Computed values

## low-density a-InGaZnO4 (ρ = 4.75 g/cm³), O atom (neighbours Ga at 1.88 Å (which has 4 O), In at 2.04 Å (4 O), In at 2.19 Å (4 O); 3.09 Å from the defect) at an O vacancy (charge +2; the missing O was bonded to 1 In, 1 Ga and 1 Zn; nearest metals In at 2.4 Å, Zn at 2.5 Å, Ga at 3.0 Å, Ga at 3.4 Å and Zn at 3.8 Å)
r2SCAN results
remark: such values missed their lab check; a learned potential made the glass; includes a lasting rearrangement of the glass
oxygen-17 quadrupolar coupling C_Q: 4.68 MHz
η (EFG): 0.80